Computed values

amorphous form of InGaZnO4, Ga atom (bonded to 4 O at 1.80 to 1.88 Å), no defects, quench #8 / HSE06 on r2SCAN geometries (remark: such values missed their lab check; a learned potential made the glass) / quadrupole coupling C_Q of ⁷¹Ga -16.3 MHz
amorphous Ga2O3, Ga atom (bonded to 5 O; to 4 O without the defect; 3.67 Å from the defect) at an O vacancy (charge 0; the missing O was bonded to 3 Ga; nearest metals Ga at 1.6 Å, Ga at 1.6 Å, Ga at 1.9 Å, Ga at 3.4 Å and Ga at 3.5 Å) / r²SCAN (remark: such values missed their lab check; a learned potential made the glass) / quadrupole coupling C_Q of ⁷¹Ga -33.3 MHz / field-gradient asymmetry η 0.67